DFT results

| crystal | space group | system | theory | remark | result |
|---|---|---|---|---|---|
| scheelite SrWO₄ | I4₁/a, No. 88 | platinum replacing tungsten (PtW), dopant: Pt, 25% | DFT (LDA) | doubtful | computed maximum bandgap in the neighbourhood of the Fermi energy 1.651 eV |
| MnRhP | Pnma, No. 62 | - | DFT-r2SCAN | without LO-TO splitting | highest Γ-point phonon frequency 440 cm^-1 |
| Sc₂Se₂Te | Immm, No. 71 | - | TM | doubtful: it includes the strain energy of another functional's geometry | formation energy per atom -1.57 eV/atom |
| Pt₄CuSn | C2/m, No. 12 | - | DFT-HSE06 | doubtful: it includes the strain energy of another functional's geometry | formation energy per atom -0.34 eV/atom |